Computed values

Crystal; Case; Theory; Remark; log₁₀ of the net reaction rate per surface site (s⁻¹) at 150 °C, side reactions ignored; log₁₀ of the net reaction rate per surface site (s⁻¹) at 250 °C, side reactions ignored; log₁₀ of the net reaction rate per surface site (s⁻¹) at 350 °C, side reactions ignored; log₁₀ of the net reaction rate per surface site (s⁻¹) at 450 °C, side reactions ignored
amorphous HfO2 with 6.7 F per nm²; reaction F* + Hf(MeCp)2Me(OMe) → Me* + Hf(MeCp)2F(OMe) (Hf(MeCp)2Me(OMe) = methoxo(methyl)bis(methylcyclopentadienyl)hafnium), 1.19 nm² cell, gas at 10 Pa; transition-state theory on optB88-vdW//r2SCAN+rVV10; "r2SCAN+rVV10 missed its lab check on sticking probabilities; a lower path may exist; one patch of a glass that a learned potential made; the slab has a lower form; with estimated vibrations"; -5.1; -1.2; 0.1; -0.2